First-principles data

Compound; Symmetry; Method; Magnetic moment per atom [μB/atom]
Mg2CdZnS4; Pm; HSEsol; 0.0
La2Th5O13; R-3m; DFT (PBE); 0.0
WC-type VN; P-6m2; DFT (LDA); 0.0
CuAu-I-type Ga2SbAs; -; r2SCAN+rVV10; 0.0
Ca1 Ge2 Zn2; No. 139; r2SCAN+rVV10; 0.0
YRhGe; Pnma; DFT (r2SCAN); 0.0
Na3VO4; I-43m; DFT (r2SCAN); 0.0
barium nickel tantalate (Ba3NiTa2O9); No. 164; DFT (PBE); 0.0
O4 Ti1 V2; No. 74; r2SCAN+U; 0.4
Co1 O3 Sc1; No. 62; r2SCAN+U; 0.0
zinc indium selenide (ZnIn2Se4); No. 111; r2SCAN+rVV10; 0.0
Br1 Gd1 O4 Sb2; No. 14; r2SCAN+rVV10; 0.0
K3 Ni1 O5 Se1; No. 2; r2SCAN+U; 0.0
B4 O12 Si3; No. 146; DFT (PBE); 0.0
Ir1 Lu1 Si1; No. 62; DFT (r2SCAN); 0.0
Ac3 Lu1 Te6; No. 167; r2SCAN+D4; 0.0